Calculated properties

N at the O site near the Al<sub>0.25</sub>Ga<sub>0.75</sub>N(0001) interface with Al<sub>2</sub>O<sub>3</sub> on top (interface 1 between Al<sub>0.25</sub>Ga<sub>0.75</sub>N (Ga face, (0001)) and amorphous Al<sub>2</sub>O<sub>3</sub>, 2.8 Å into the Al<sub>2</sub>O<sub>3</sub>, 4 Al nearest neighbours) was studied in r²SCAN (remark: one site in one model; the glass itself may hold the carrier; includes a wider rearrangement of the stack; its depth differs with its charge; the same calculation in HSE06 missed its lab check), where its transition level above valence band of Al0.25Ga0.75N (+2/+1) equals 0.23 eV and its transition level above valence band of Al0.25Ga0.75N (+1/-1) equals 0.90 eV.
A C atom (bonded to O and 2 C, and to C of the surface; one of 2 alike) of intact adsorbed acetylacetone (enol) on adsorbate-free 4H-SiC(11-20) surface (adsorbed at an areal density of 0.93/nm²) was studied in HSE06 ΔSCF on r2SCAN+rVV10 geometries (remark: at best metastable, as a reacted form is lower), where its core-level C 1s binding energy (from the vacuum level of the adsorbate-free surface, calibrated to one measured line) equals 291.92 eV and its core-level C 1s binding-energy shift (relative to the substrate's own line) equals 4.02 eV.